With r2SCAN meta-GGA, we obtain for cubic Ba2GaSbO6 in Fm-3m an electron effective mass m* of 0.17 m₀.